Q: What does r²SCAN give for the nickel silicide NiSi in Pnma (MnP-type, axes b < a < c, loaded in hydrostatic tension) (remark: past the first instability in r2SCAN)?
A: The interatomic distance of the Ni-Ni neighbours stretched most by the load at an average linear strain of 8% is 3.123 Å, the interatomic distance of the Ni-Ni neighbours stretched most by the load at an average linear strain of 10% is 3.299 Å and the interatomic distance of the Ni-Ni neighbours stretched most by the load at an average linear strain of 12% is 3.860 Å.

Q: What does r²SCAN give for the Ni-Al compound NiAl in Pm-3m (pure shear stress on the (110) plane in the [1-10] direction)?
A: The bond length d of the most stretched Ni–Ni pair at a shear strain of 38.5% is 3.618 Å, the bond length d of the most stretched Ni–Ni pair at a shear strain of 42% is 3.689 Å and the bond length d of the most stretched Ni–Ni pair at a shear strain of 45.5% is 3.758 Å.